Computed values

Compound	System	Method	Remark	Result
amorphous InGaZnO4	H atom (neighbours Zn at 1.64 Å (which has 3 O), Ga at 1.68 Å (4 O); nearest O at 2.38 and 2.57 Å) at interstitial H (charge -1; as H on metal; nearest metals Zn at 1.7 Å, Ga at 1.7 Å, Ga at 3.1 Å, In at 3.4 Å and In at 3.4 Å)	HSE06 on r2SCAN geometries	such values missed their lab check, which had only other elements; a learned potential made the glass; usually not the lowest form at this charge; includes a lasting rearrangement of the glass	NQCC C_Q for ²H 0.081 MHz; quadrupolar asymmetry parameter η_Q 0.31
the aqueous cleavage of the Si-N bond of Si(NHSiH3)2F-NHSiH3 (a cluster model of silicon nitride) by water	3 further explicit waters, in pure water, associative path	ωB97M-V/C-PCM//B3LYP-D4	this method missed its lab check	Gibbs free energy of association of the separated reactants into the reactant complex at 25 °C 25.9 kJ mol⁻¹; relative Gibbs energy of TS1 (Si-O formation, 25 °C, separated reactants taken as zero) 45.5 kJ mol⁻¹; free-energy difference at 25 °C (first intermediate, an adduct, minus separated reactants) 39.9 kJ mol⁻¹; TS2 free energy vs. free reactants (3 H transfers, 25 °C) 76.4 kJ mol⁻¹; G(INT2, adduct) − G(separated reactants) at 25 °C 20.6 kJ mol⁻¹; G(TS3, Si-N breaking) − ΣG(isolated reactants) at 25 °C 18.1 kJ mol⁻¹
SiH2F2 adspecies on the Si-terminated (011) surface of IrSi (cell axes b < a < c)	-	r2SCAN+rVV10//rev-vdW-DF2	the same calculation in rev-vdW-DF2 missed its lab check on binding energies; some starts fell apart, so it may be short-lived	G_ads (harmonic), 10 Pa, 200 °C 0.74 eV; G_ads (harmonic), 10 Pa, 300 °C 0.96 eV; G_ads (harmonic), 10 Pa, 400 °C 1.17 eV
wurtzite GaN with Mg on 4.17% of the cation sites and Si on 4.17% of the cation sites	stress-free, one quasi-random Ga44Mg2Si2N48 cell, lowest unconstrained path found for polarization reversal in 48 formula units	DFT (PBEsol)	not checked against measurements	switching barrier E_b 112.0 meV per formula unit
*SiI2N(C(CH3)(NCH3))(CH3) dissociation to *Me-amd + *SiI2 on the Ni termination of δ-Ni2Si(100) (unit cell with b < a < c)	Me-amd: N,N'-dimethylacetamidinate	harmonic transition-state theory on r2SCAN+rVV10//rev-vdW-DF2	the same calculation in rev-vdW-DF2 missed its lab check on barriers; a bond is so stretched that an adsorbate may be little more than its pieces; the barrier may be too low, as DFT didn't follow the whole path	base-10 logarithm of the per-site reverse rate constant in s⁻¹ at 300 °C and unit coverages 5.8
gaseous NH2	name: amino radical	B2GP-PLYP-D3(BJ)//ωB97X-D3(BJ)	not checked against measurements	vertical ionisation energy (VIE) 12.01 eV; vertical electron affinity (VEA) 0.63 eV; electron affinity (adiabatic) 0.65 eV; VDE of the anion 0.64 eV
Si occupying one C site near the interface between (1-100)-oriented 4H-SiC and its SiO2 overlayer	layer: amorphous SiO2, distance from interface 1: 0.2 Å, bonded atoms: 1 O + 3 Si	HSE06 hybrid DFT	one site in one model; this method missed its lab check	(+1/0) charge transition level above the VBM of 4H-SiC 0.50 eV; +1/0 transition level below the CBM of 4H-SiC 2.63 eV; defect level (+1/0) above E_V of a-SiO2 2.66 eV; CTL (+1/0) depth below the a-SiO2 CBM 4.82 eV
clean Si0.25Ge0.75(001)-2×1, strained to the lattice of Si (−3.0%)	reaction Si2H6(g) → Si2H5* + H* (dissociative adsorption) at the two atoms of one dimer (bare Si and bare Si), 2.36 nm² cell	rev-vdW-DF2//r2SCAN+rVV10	not checked against measurements; one random arrangement of the alloy	energy of adsorption before reaction, with negative values for bound states -0.55 eV; E_rxn (product vs. separated reactants) -2.17 eV